Calculated properties

AlCl8P [F-43m]; r²SCAN+D4; ρ_calc: 1.97 g/cm³
TiTa2Re intermetallic [Fm-3m]; r2SCAN; net magnetization: 0.00 μB/atom